Computed values

RS-DDH predicts that H substituting for O in cubic Y2O3 (space group Ia-3) (1 in 24) has a calculated widest gap near the Fermi level of 4.197 eV, a calculated gap between filled and empty levels of 2.201 eV, a net spin moment of the cell of 1 μB and a largest spin moment on one atom of 0.054 μB. When undoped Y2O3 (Ia-3) is measured, the band gap is 5.6 eV (approximate).
rev-vdW-DF2 predicts that Se substituting for Te (site 2 of 4) in Pb5SnTe6 (space group P2/m) (1 in 12) (remark: doubtful: the cells may differ in a second way, such as a distortion that only some of them made, so their differences needn't come from the stated change) has a calculated widest gap near the Fermi level of 0.564 eV and a calculated gap between filled and empty levels of 0.564 eV.